DFT results

DFT (PBEsol) predicts that TaNb2VO10 (Amm2) has a heat of formation of -2.61 eV/atom.
SevenNet-l3i5 (machine-learned potential) predicts that ZnZrP (P6̄2m, hexagonal) has a heat of formation of -0.65 eV/atom.
DFT-LDA gives Nb2S3Se (P3m1) (remark: doubtful: it includes the strain energy of another functional's geometry) a heat of formation of -1.14 eV/atom.
DFT (PBE) predicts that Co₂RhRu (P3m1, trigonal) (remark: doubtful: it includes the strain energy of another functional's geometry) has a heat of formation of 0.10 eV/atom.
DFT (r2SCAN) gives BiMoI (P6̄m2, hexagonal) (remark: doubtful: it includes the strain energy of another functional's geometry) a heat of formation of 0.41 eV/atom.
DFT (PBEsol) gives Ga₂NAs (P3m1, trigonal) a heat of formation of -0.11 eV/atom.
PET-OMat-S (machine-learned potential) predicts that Ge₅Si₇ (P3m1, trigonal) has a heat of formation of 0.03 eV/atom.
PET-OMat-S (machine-learned potential) gives Co₃MoGeSi₃ (R3, rhombohedral) a heat of formation of -0.34 eV/atom.
rev-vdW-DF2 gives Zn₂GeTe₃ (P3m1, trigonal) a heat of formation of -0.19 eV/atom.
r2SCAN+rVV10 predicts that AgW (Cmme, orthorhombic) (remark: doubtful: it includes the strain energy of another functional's geometry) has a heat of formation of 0.38 eV/atom.
DFT (PBEsol) predicts that Li2SbNbO6 (R-3) has a heat of formation of -2.22 eV/atom.
MACE-MPA-0 (machine-learned potential) predicts that ordered AlP₀.₈₇₅As₀.₁₂₅ (Pmm2, orthorhombic) has a heat of formation of -0.62 eV/atom.
PBE+D3(BJ) gives MoZrS₄ (P6̄m2, hexagonal) a heat of formation of -1.17 eV/atom.
PET-OMat-S (machine-learned potential) gives Au₇Pt (Fm3̄m, cubic) a heat of formation of -0.01 eV/atom.
PBE+U gives Fe₂Li₇CsO₆ (C2/m, monoclinic) a heat of formation of -1.87 eV/atom.
PBE+D3(BJ) gives Al4P3As (R3m) (remark: doubtful: it includes the strain energy of another functional's geometry) a heat of formation of -0.53 eV/atom.
PET-OMat-S (machine-learned potential) predicts that Pd₄Ba₂PGe₃ (P4mm, tetragonal) has a heat of formation of -0.66 eV/atom.
DFT (PBEsol) predicts that ordered Sn₀.₅Ge₀.₅Te (P4/mmm, tetragonal) has a heat of formation of -0.16 eV/atom.
PET-MAD-S 1.6 (machine-learned potential) predicts that CGeSi₁₄ (P4̄2m, tetragonal) has a heat of formation of 0.08 eV/atom.
SCAN gives ordered Mg₀.₄Zn₀.₆O (I4̄m2, tetragonal) (remark: doubtful: it includes the strain energy of another functional's geometry) a heat of formation of -2.16 eV/atom.
DFT (PBE) predicts that NaLiO (P4/nmm, tetragonal) has a heat of formation of -1.57 eV/atom.
DFT (PBE) gives AlGa₂N₃ (I4̄m2, tetragonal) a heat of formation of -0.77 eV/atom.
DFT (r2SCAN) predicts that Nb4CAs3 (P3m1) has a heat of formation of -0.51 eV/atom.
MACE-MPA-0 (machine-learned potential) predicts that Ta₃Sr₂BaO₉ (P4/mmm, tetragonal) has a heat of formation of -3.01 eV/atom.
MACE-MPA-0 (machine-learned potential) predicts that NiPtSmSi₂ (I4mm, tetragonal) has a heat of formation of -0.87 eV/atom.
PET-MAD-S 1.6 (machine-learned potential) predicts that ordered SnS₁.₂₅Se₀.₇₅ (Cm, monoclinic) has a heat of formation of -0.48 eV/atom.
DFT (PBEsol) predicts that ordered Ge₀.₈₇₅Si₀.₁₂₅ (P3m1, trigonal) has a heat of formation of 0.02 eV/atom.
PW91 predicts that Fe₆HfSi₆ (P6/mmm, hexagonal) (remark: not the ground state; doubtful: it includes the strain energy of another functional's geometry) has a heat of formation of -0.42 eV/atom.
DFT (PBEsol) predicts that Li₄BN₂Cl (P4/mmm, tetragonal) has a heat of formation of -0.90 eV/atom.
DFT-LDA predicts that ordered Hf₀.₅Ti₀.₅Ge (Cmmm, orthorhombic) has a heat of formation of -0.54 eV/atom.
DFT (r2SCAN) gives RuIrGeSi (Pmn2₁, orthorhombic) (remark: doubtful: it includes the strain energy of another functional's geometry) a heat of formation of -0.48 eV/atom.
DFT (r2SCAN) gives ordered NbAs₀.₂₅P₀.₇₅ (Cc, monoclinic) (Cc order with 38% unlike pairs) (remark: doubtful: it includes the strain energy of another functional's geometry) a heat of formation of -1.03 eV/atom.